DFT results

Task: estimate the r2SCAN meta-GGA result for an O atom (bonded to 1 Ga and 3 Zn; 2.95 Å from the defect) at an O vacancy holding one H (charge +1; as H on metal; the missing O was bonded to 4 Zn; nearest metals Zn at 2.0 Å, Zn at 2.0 Å, Zn at 2.0 Å, Zn at 3.0 Å and Zn at 3.4 Å) in In-Ga-Zn oxide (amorphous, 1:1:4 metal atomic ratio) (remark: such values missed their lab check; a learned potential made the glass).
Answer: nuclear quadrupole coupling constant C_Q of ¹⁷O 2.20 MHz and electric-field-gradient (EFG) asymmetry η 0.72

Q: What does HSE06 ΔSCF on r2SCAN+rVV10 geometries give for a Cl atom (no bond to the surface; accepting 5 H bonds from N) of reacted HCl (split into Cl (with no bond to the surface) and H (on N)) on (NH₂ + H)/AlN(101̄0) (one Al-NH₂ bond per top Al, one N-H bond per top N) (coverage = 1.08/nm2) (remark: its lab check passed, but had no case like this; other products may be lower)?
A: The BE(Cl 2p3/2) relative to E_vac of the surface prior to adsorption (single-line experimental calibration) is 201.24 eV.

Task: estimate the optB88-vdW//r2SCAN+rVV10 result for the reaction WCl5 → WCl4* + Cl* on bare copper(111) (cell footprint 0.88 nm²) (remark: r2SCAN+rVV10 missed its lab check on barriers).
Answer: transition-state energy relative to the adsorbed state 0.24 eV and apparent barrier (transition state vs. separated reactants) -1.69 eV

Task: estimate the transition-state theory on rev-vdW-DF2//r2SCAN+rVV10 result for the reaction O-H* + MoO2Cl2 → O-MoO2Cl* + HCl at a full inhibitor layer of bis(dimethylamino)dimethylsilane (bound by SiMe2(NMe2)2 + H* → SiC4H12N* + C2H7N; 2.1 per nm²), less one molecule per cell, on a-SiO₂ (4.1 OH/nm²) (supercell area 1.45 nm², p_gas = 10 Pa) (remark: not checked against measurements; a higher saddle may lie on the way; an unconfirmed saddle; one patch of a glass that a learned potential made; the reference layer relaxed to a lower form; the slab has a lower form; with estimated vibrations).
Answer: base-10 logarithm of the per-site net rate in s⁻¹ at 250 °C, assuming no competing reactions -3.2, base-10 logarithm of the per-site net rate in s⁻¹ at 400 °C, assuming no competing reactions -2.7 and base-10 logarithm of the per-site net rate in s⁻¹ at 550 °C, assuming no competing reactions -2.3

Task: estimate the r2SCAN with a full core hole result for an O atom (neighbours In at 2.02 Å (which has 4 O), In at 2.08 Å (6 O), Zn at 2.14 Å (5 O)) in In-Ga-Zn oxide (amorphous, 2:1:2 metal atomic ratio) (quenched sample no. 2, free of defects, convolved with a 1 eV broadening function, energies calibrated on the observed peak of ZnO) (remark: such values missed their lab check; a learned potential made the glass).
Answer: O K-edge onset energy (σ = 0.25 Mb) 530.39 eV, O K-edge XAS centroid (528–548 eV) 538.30 eV, O K-edge NEXAFS peak position (1st of 4) 532.9 eV, energy of the 2nd of 4 peaks in the O K-edge XANES 534.7 eV, O K-edge absorption peak energy (3rd of 4 peaks) 536.3 eV and photon energy of the 4th of 4 absorption maxima at the oxygen K edge 538.9 eV

Q: What does HSE06 ΔSCF give for a Si atom (bonded to 4 Si at 2.34 to 2.58 Å; 0.7 Å from the defect's centre; 4.5 Å into the Si from the interface) at a Si vacancy (charge -1; spin moment 1 μB; 5.1 Å into the Si from the interface) in a stack of Si4O5N2 on Si(001) (remark: atoms' shifts narrowly missed their lab check; one small model of the interface; the mean of any spin-split line; atoms move off their sites; the defect has rebonded away from its first site; includes a move of the unpaired electrons, which photoemission may not show; the frozen core made Si's shifts 12% too large in test molecules)?
A: The XPS binding-energy shift of Si 2p from the same atom's defect-free value is 0.06 eV.

Task: estimate the r2SCAN+rVV10 result for the reaction MoOF4 → MoF4* + O* on bare molybdenum(110) (cell footprint 1.12 nm²) (remark: this method missed its lab check on barriers; a higher saddle may lie on the way; a lower path may exist).
Answer: apparent barrier (transition state vs. separated reactants) -4.09 eV and largest on-path barrier, referenced to a local minimum along the path 0.07 eV

Q: What does DFT (PBEsol) give for the close-packed B-type step (triangular microfacet) on the (111) surface of CoSi₂ (fluorite-type, no reconstruction, one-trilayer-high step from the (553) vicinal surface, 14.1 Å wide terraces with full Si-Co-Si termination, edge termination ranked third in stability by PBEsol at the midpoint of the chemical potential range, minimum coordination number 4 (on Co), Si-deficient by 1 atom per period with respect to the crystal and its terraces) (remark: such dipoles came out smaller than the few measured ones)?
A: The electric dipole moment of one repeat length of step (positive for work function change ΔΦ < 0) is 0.463 D.